First-principles data

hafnium orthosilicate (No. 141), B dopant on a Si site (BSi), charge -1, atom: O with 1 B at 1.51 Å and 2 Hf at 2.11 to 2.19 Å, 1.5 Å from the defect / PBEsol ΔSCF on r2SCAN geometries (remark: such values missed their lab check) / O 1s core-level shift relative to the perfect crystal: -1.01 eV
reaction Al(C2H5)(acac)* → Al(C2H5)* + acac* on Al-terminated θ-CuAl2(001), acac: acetylacetonate / rev-vdW-DF2 (remark: this method puts whole depositions too far uphill; the surface itself rearranges) / energy of reaction with all species adsorbed separately: 0.54 eV
ordered Hf0.5Zr0.5O2 (No. 7), Mg–vacancy defect pair (MgHf–VO), polar orthorhombic phase, Hf and Zr in alternate (001) planes, charge -2, on the O site with 2 Hf at 2.13 to 2.25 Å and 2 Zr at 2.13 to 2.26 Å, atom: O with 2 Zr at 2.06 to 2.22 Å, 1 Hf at 2.21 Å and 1 Mg at 2.22 Å, 2.2 Å from the defect / HSE06 ΔSCF on r2SCAN geometries (remark: such values missed their lab check) / O 1s core-level shift relative to the same site in the perfect crystal: -0.80 eV / ΔEB(O 1s) relative to the perfect-crystal O site average: -0.55 eV
LiNi2Sn (No. 225), r2SCAN structure / r2SCAN with spin–orbit coupling + Boltzmann transport with a constant mean free path (remark: the same calculation in r2SCAN missed its lab check; the lattice has imaginary phonons at 295 K in one or more functionals) / ordinary low-field Hall coefficient RH at 295 K (negative for electrons): 0.091 ×10⁻¹⁰ m³/C
amorphous multicomponent oxide with In, Ga and Zn cations in a mole ratio of 1:1:2, O atom (neighbours Ga at 1.88 Å (which has 4 O), In at 2.05 Å (5 O), In at 2.18 Å (4 O); 2.8 Å from the defect) at an O vacancy (charge +1; the missing O was bonded to 3 In and 1 Zn; nearest metals Zn at 1.9 Å, In at 2.1 Å, In at 2.4 Å, In at 2.7 Å and Zn at 3.6 Å) / LAK on r2SCAN geometries (remark: not checked against measurements; a learned potential made the glass; it may ionize in a larger cell; this form is never the stable one in HSE06) / ¹⁷O isotropic hyperfine coupling constant: -120 MHz / smallest-magnitude principal component of the oxygen-17 hyperfine interaction: -111 MHz / ¹⁷O hyperfine principal value (intermediate in magnitude): -111 MHz / largest-magnitude principal component of the oxygen-17 hyperfine interaction: -139 MHz
one Ru atom on free-standing pristine monolayer GaS / rev-vdW-DF2 on r2SCAN+rVV10 geometries (remark: not checked against measurements; a trap on the path costs more to leave; the highest hop lies on one face, not in the crossing) / cross-layer diffusion barrier starting at the landing site: 0.12 eV
the Σ21 (4-21)[11-2] symmetric tilt grain boundary in rock-salt TiC / r2SCAN meta-GGA (remark: not checked against measurements) / work of decohesion to relaxed, pristine free surfaces: 4.49 J m⁻² / bulk work of separation W_sep for the same planes as the GB: 7.08 J m⁻²
the reaction Si2H6* → SiH3SiH2* + H* on Ru(0001) precovered with 11.8 O per nm², 1.02 nm² cell / harmonic transition-state theory on r2SCAN+rVV10//rev-vdW-DF2 (remark: the same calculation in rev-vdW-DF2 missed its lab check on clean surfaces' barriers) / log10 of the reverse rate constant in s⁻¹ at 300 °C, per site at unit coverages: 5.9
reaction Ir(CH2CHCHCH2)(Cp)* → Ir(CH2CHCHCH2)* + (Cp)* on Ir(111) / optB88-vdW//rev-vdW-DF2 (remark: the same calculation in rev-vdW-DF2 missed its lab check; the saddle is mainly another motion than the bond's breaking) / activation energy from the adsorbed reactant: 0.80 eV / ETS relative to the gas-phase reactant: -0.26 eV
bare W(110), reaction [CH3O3S]* + HfCl4 → Cl* + [CH3O3S]HfCl3* at a full inhibitor layer of methanesulfonic acid (bound by MeSO3H → CH3SO3* + ½ H2; 6.1 per nm²), 1.48 nm² cell, gas at 10 Pa / transition-state theory on r2SCAN+rVV10 (remark: not checked against measurements; a product has no bond to the surface, and might desorb; with estimated vibrations) / base-10 logarithm of the per-site net rate in s⁻¹ at 150 °C, assuming no competing reactions: -20.8 / base-10 logarithm of the per-site net rate in s⁻¹ at 250 °C, assuming no competing reactions: -17.1 / base-10 logarithm of the per-site net rate in s⁻¹ at 350 °C, assuming no competing reactions: -14.5
reaction CoCp2* + H* → Co(Cp)* + CpH* on Co/Si-terminated CoSi(100) / harmonic transition-state theory on rev-vdW-DF2 (remark: this method missed its lab check on barriers; the path may rise further; only an estimate, as no saddle converged) / log10 of the forward rate constant in s⁻¹ at 200 °C, per site at unit coverages: -4.3 / log10 of the forward rate constant in s⁻¹ at 300 °C, per site at unit coverages: -1.2 / log10 of the forward rate constant in s⁻¹ at 400 °C, per site at unit coverages: 0.9 / log10 of the reverse rate constant in s⁻¹ at 300 °C, per site at unit coverages: -16.6
a-TiO2 with a surface OH coverage of 4.1 per nm², full inhibitor layer of acetic acid (bound by AcOH + OH* → C2H3O2* + H2O), 1.46 nm² cell, 4.1 molecules per nm² / r2SCAN+rVV10 (remark: this method missed its lab check on layers' densities and losses; one patch of a glass that a learned potential made) / total reaction energy of the layer divided by its number of molecules: -0.27 eV / reaction energy of re-inserting the least stable molecule into the layer: -0.22 eV
gas-phase reaction Ti(N(CH3)2)2Cl2 → Ti(CH3NCH2)Cl2 + HN(CH3)2 / r2SCAN+rVV10//PBE0-D3(BJ) (remark: not checked against measurements) / ΔH_rxn at 298 K: 227.6 kJ mol⁻¹
Mo single atom on freestanding graphene with a one-hexagon pore whose 6 edge atoms are singly passivated by H / RPBE on r2SCAN+rVV10 geometries (remark: the same calculation in r2SCAN+rVV10 missed its lab check; a lower state that displaces an atom of the sheet isn't counted) / Eb at the lowest-energy site, relative to the free atom (positive = bound): 0.23 eV / energy change from an adatom on the pristine sheet to the most stable site: -0.41 eV
gaseous Li(tfac), tfac: trifluoroacetylacetonato / PBE0-D3(BJ) / Li-O bond distance, center to ligand: 1.781 Å / intrinsic atomic orbital charge on the central Li: 0.88 e / QTAIM atomic charge q(Li) at the central atom: 0.91 e
the aqueous equilibrium [HfF(OH)(H2O)5]²⁺ + HF ⇌ [HfF2(H2O)6]²⁺ / PBE0-D3(BJ)/SMD//B3LYP-D4 with no outer waters (remark: not checked against measurements, and ωB97M-V/SMD's mean absolute error on binding constants is 8.1 log units) / decadic logarithm of Keq at 25 °C: 7.3
molybdenum mononitride (No. 62), Ni dopant on a N site (NiN) / optB86b-vdW on r2SCAN geometries (remark: not checked against measurements; the perfect host can distort, which makes this less sure) / solution energy of Ni relative to bulk Ni and N2: 3.88 eV
hydrogenated amorphous SiCN with 21 atomic percent hydrogen (simulated as Si46N32C26H28), one CO2 molecule, at one cell's lowest site, centred 1.59 Å from the nearest atom of the undisturbed glass, closest contact O to H 1.94 Å, at rest / r2SCAN+rVV10 (remark: the glass is a bond-switching model; for the intact gas, which may also react with the glass) / total Bader charge of the molecule: -0.08 e / maximum intramolecular bond distance: 1.171 Å / displacement of the most displaced atom of the amorphous host: 1.04 Å / energy cost of deforming the glass: 0.45 eV
amorphous AlF3, reaction AlH* + F* + SiH4(g) → AlH2* + SiH3F(g) at a top Al atom (originally bonded to 5 F), 1.39 nm² cell / ωB97M-V//r2SCAN+rVV10 (remark: not checked against measurements; a state may be metastable; one site of one small amorphous model) / energy change on ligand uptake: 1.10 eV
CH3CCHCCH* on Ni/Si-terminated NiSi(111) / RPBE//rev-vdW-DF2 (remark: the same calculation in rev-vdW-DF2 missed its lab check) / E_f (vs. CH4(g), H2(g)): 6.07 eV
reaction of CuCl with Si2Cl6 to form Cu(SiCl3) and SiCl4 in the gas phase / r2SCAN-D4//ωB97X-D3(BJ) (remark: not checked against measurements) / heat of reaction ΔH at 298 K: -49.7 kJ mol⁻¹
bare Cu(111), reaction [C2H5O]* + Ru(EtCp)2 → EtCp* + [C2H5O]Ru(EtCp) (Ru(EtCp)2 = bis(ethylcyclopentadienyl)ruthenium) at a full inhibitor layer of ethanol (bound by EtOH → C2H5O* + ½ H2; 4.7 per nm²), less one molecule per cell,, 1.48 nm² cell, gas at 10 Pa / transition-state theory on rev-vdW-DF2//r2SCAN+rVV10 (remark: not checked against measurements; a lower path may exist; an inhibitor lifts off the surface, over an unknown barrier; from a constrained structure, not a true saddle; with estimated vibrations) / base-10 logarithm of the per-site net rate in s⁻¹ at 150 °C, assuming no competing reactions: -23.5 / base-10 logarithm of the per-site net rate in s⁻¹ at 250 °C, assuming no competing reactions: -19.1 / base-10 logarithm of the per-site net rate in s⁻¹ at 350 °C, assuming no competing reactions: -16.1
the gas-phase abstraction Ir(acac)(CO)2 + NH2 → Ir(CH3C(O)CHC(CH2)O)(CO)2 + NH3, acac: acetylacetonate / ωB97X-D3(BJ) / C–H bond distance (reacting bond, first reactant): 1.10 Å / Mayer bond index for the C-H bond that reacts in the first reactant: 0.95 / Hirshfeld stockholder charge of the first reactant's iridium atom: 0.09 e / Hirshfeld partial charge on C at the reaction center of the first reactant: -0.11 e
amorphous In-Ga oxide (In:Ga = 2:1), O atom (bonded to 1 In and 2 Ga; to 2 In and 2 Ga without the defect; 3.18 Å from the defect) at interstitial H (charge +1; as a hydroxyl; nearest metals In at 2.5 Å, In at 2.6 Å, Ga at 2.6 Å, In at 2.6 Å and In at 2.7 Å) / LAK on r2SCAN geometries (remark: such values missed their lab check; a learned potential made the glass; the sign means little, as η is near 1) / NQCC C_Q for ¹⁷O: -3.18 MHz